Calculated properties

According to r²SCAN, one impact of a neutral 35 eV Ar atom on fluorinated monoclinic HfO2(-111) surface with 18.3 F atoms per nm² (incident along the normal, aimed at a point 0.1 Å from the highest Hf atom, on a line that passes 0.54 Å from F 1.8 Å above the top and 0.10 Å from Hf at the top, slab at 0 K, at the moment of the greatest force on the projectile) (remark: not checked against measurements; one trajectory, not a mean) has a potential energy referenced to the undisturbed surface and a distant projectile of 12.17 eV. At the RPBE on r2SCAN geometries level, one impact of a neutral 5 eV H atom on pristine copper (111) surface (incident along the normal, aimed at a point 0.1 Å from the highest Cu atom, on a line that passes 0.10 Å from Cu at the top and 1.36 Å from Cu 2.1 Å below the top, slab at 0 K, at the moment of the greatest force on the projectile) (remark: not checked against measurements; one trajectory, not a mean; leaves out the loss to the electrons, which may be larger) shows a potential energy referenced to the undisturbed surface and a distant projectile of 5.12 eV. According to r²SCAN, one impact of a neutral 15 eV Ar atom on clean (100) surface of silicon with buckled dimers in a p(2×2) arrangement (incident along the normal, aimed at a point 0.1 Å from the highest Si atom, on a line that passes 0.10 Å from Si at the top and 1.82 Å from Si 1.4 Å below the top, slab at 0 K, at the moment of the greatest force on the projectile) (remark: not checked against measurements; one trajectory, not a mean) has a potential energy referenced to the undisturbed surface and a distant projectile of 5.77 eV. According to r2SCAN+rVV10 on r2SCAN geometries, one impact of a neutral 5 eV Cl atom on bare Mo(110) (incident along the normal, aimed at a point 0.1 Å from the highest Mo atom, on a line that passes 0.10 Å from Mo at the top and 1.47 Å from Mo 2.1 Å below the top, slab at 0 K, at the moment of the greatest force on the projectile) (remark: not checked against measurements; one trajectory, not a mean) has a potential energy referenced to the undisturbed surface and a distant projectile of 3.29 eV. According to r²SCAN, one impact of a neutral 42 eV Ar atom on graphite (0001) (incident along the normal, on a line that passes 0.70 Å from C at the top and 0.72 Å from C at the top, slab at 0 K, at the moment of the greatest force on the projectile) (remark: not checked against measurements; one trajectory, not a mean) has a potential energy referenced to the undisturbed surface and a distant projectile of 19.84 eV. At the r2SCAN+rVV10 on r2SCAN geometries level, one impact of a neutral 15 eV He atom on pristine tungsten (100) surface (incident along the normal, on a line that passes 1.46 Å from W at the top and 1.59 Å from W at the top, slab at 0 K, at the moment of the greatest force on the projectile) (remark: not checked against measurements; one trajectory, not a mean) shows a potential energy referenced to the undisturbed surface and a distant projectile of 13.19 eV. At the RPBE on r2SCAN geometries level, one impact of a neutral 14.3 eV Xe atom on bare Pt(111) (incident at 45° from the normal, on a line that passes 1.53 Å from Pt at the top and 1.54 Å from Pt at the top, slab at 0 K, at the moment of the greatest force on the projectile) (remark: not checked against measurements; one trajectory, not a mean) shows a potential energy referenced to the undisturbed surface and a distant projectile of 5.45 eV. At the r2SCAN+rVV10 on r2SCAN geometries level, one impact of a neutral 15 eV Ar atom on Si3N4 (amorphous, rearranged, with NH2 and NH) (incident along the normal, aimed at a point 0.1 Å from the middle of the widest gap between the top atoms, on a line that passes 1.87 Å from H 2.1 Å below the top and 0.54 Å from N 3.1 Å below the top, slab at 0 K, at the moment of the greatest force on the projectile) (remark: not checked against measurements; one trajectory, not a mean; a learned potential made the glass) shows a potential energy referenced to the undisturbed surface and a distant projectile of 5.94 eV. At the RPBE on r2SCAN geometries level, one impact of a neutral 25 eV Ar atom on amorphous SiO2 with a free OH surface concentration of 1.4 × 10¹⁴ cm⁻² (incident along the normal, aimed at a point 0.1 Å from the middle of the widest gap between the top atoms, on a line that passes 0.78 Å from O 3.4 Å below the top and 1.48 Å from Si 3.7 Å below the top, slab at 0 K, at the moment of the greatest force on the projectile) (remark: not checked against measurements; one trajectory, not a mean; a learned potential made the glass) shows a potential energy referenced to the undisturbed surface and a distant projectile of 8.69 eV. According to r2SCAN+rVV10 on r2SCAN geometries, one impact of a neutral 15 eV Ar atom on monolayer of MoS2 (incident along the normal, aimed at a point 0.1 Å from the highest atom, which is S, on a line that passes 0.10 Å from S at the top and 1.73 Å from Mo 1.6 Å below the top, slab at 0 K, at the moment of the greatest force on the projectile) (remark: not checked against measurements; one trajectory, not a mean) has a potential energy referenced to the undisturbed surface and a distant projectile of 7.42 eV. At the PBEsol on r2SCAN geometries level, one impact of a neutral 5 eV F atom on bare Ru(0001) (incident along the normal, aimed at a point 0.1 Å from the highest Ru atom, on a line that passes 0.10 Å from Ru at the top and 1.48 Å from Ru 2.0 Å below the top, slab at 0 K, at the moment of the greatest force on the projectile) (remark: not checked against measurements; one trajectory, not a mean) shows a potential energy referenced to the undisturbed surface and a distant projectile of 3.14 eV.